Computed values

Au5InP [P4/mmm] was studied in PET-OMat-S (machine-learned potential), where its E_form equals 0.02 eV atom⁻¹. Within PET-MAD-S 1.6 (machine-learned potential), La3O4I [P4/mmm] is found to have a C44 of 22.41 GPa, a VRH Poisson's ratio of 0.270, a polycrystalline P-wave velocity of 4.280 km/s, a polycrystalline transverse sound velocity of 2.403 km/s and a ΘD (elastic) of 290.3 K. Within HSE, VSi2 [Cmcm] (in the TiSi2 lattice) (remark: without LO-TO splitting) is found to have a highest phonon wavenumber at q = 0 (without LO–TO splitting) of 405 cm-1. Within GGA-PBEsol, VRh [Pm-3m] is found to have a DOS within ~0.2 eV of EF of 1.545 states/eV per atom, a ⟨vF⟩ of 3.002 10⁵ m/s, a spin polarization near EF of 48.20 % and a maximum local spin moment of 1.189 μ_B.